cubic KGeI<sub>3</sub>; WC; theoretical band gap: 0.3 eV
trigonal ordered W<sub>0.5</sub>Mo<sub>0.5</sub>Al<sub>5</sub> [P312], (10-10) plane strained biaxially by -1%; r2SCAN meta-GGA; theoretical band gap: 0.0 eV